* Cd3S2Te (Cm), Cm order: Stillinger-Weber (force field) energy relative to the Imm2 order 0.001 meV/atom
* Cd1 Pb2 S2 Se1 (C2/m, #12): AM05 (remark: doubtful: it includes the strain energy of another functional's geometry) energy relative to the Imm2 order -1.724 meV/atom
* Li3 Pd2 Pt1 Si3 Y3 (Cc, #9): HSE06 (remark: doubtful: it includes the strain energy of another functional's geometry) energy relative to the Imm2 order 0.041 meV/atom
* As1 Sb1 (C2/c, #15): PET-OMAD-S (machine-learned potential) (remark: doubtful: it includes the strain energy of another functional's geometry) energy relative to the Imm2 order 32.79 meV/atom
* TiMoTaC3 (C2/c): LDA (remark: doubtful: it includes the strain energy of another functional's geometry) energy relative to the Imm2 order -0.554 meV/atom
* Bi1 In1 Pd4 Sb2 (Cc, #9): HISS (remark: doubtful: it includes the strain energy of another functional's geometry) energy relative to the Imm2 order -15.97 meV/atom
* ordered Cd0.2Hg0.6Mg0.2Se (C222, #21): HSE06 energy relative to the Imm2 order 0.796 meV/atom
* Ge1 Li2 Te3 (P1, #1): HSE06 (remark: doubtful: it includes the strain energy of another functional's geometry) energy relative to the Imm2 order 42.58 meV/atom
* Na3BrI2 (Cc), P1 order with 56% unlike pairs: PBEsol energy relative to the Imm2 order -0.582 meV/atom
* Sc2 Se2 Sn1 Te2 (P1, #1): r2SCAN energy relative to the Imm2 order 9.916 meV/atom
* ZrTiAs2Se2 (C2/m): vdW-DF-cx (remark: doubtful: it includes the strain energy of another functional's geometry) energy relative to the Imm2 order 0.329 meV/atom
* Bi1 K1 Mg2 Rb1 Sb1 (Amm2, #38): PBEsol energy relative to the Imm2 order -0.272 meV/atom
* As1 In2 P1 S6 (Pmmm, #47): AM05 (remark: doubtful: it includes the strain energy of another functional's geometry) energy relative to the Imm2 order 1.599 meV/atom
* Ag3 Pd5 (C2/m, #12), C2/m ordering, 54% unlike pairs: HSE06 (remark: doubtful: it includes the strain energy of another functional's geometry) energy relative to the Imm2 order 0.166 meV/atom
* Nb2W2CN2 (P1): optB88-vdW (remark: doubtful: it includes the strain energy of another functional's geometry) energy relative to the Imm2 order -16.30 meV/atom
* Al2 La1 O6 Y1 (Pmma, #51), Pmma ordering, 67% unlike pairs: r2SCAN energy relative to the Imm2 order 3.309 meV/atom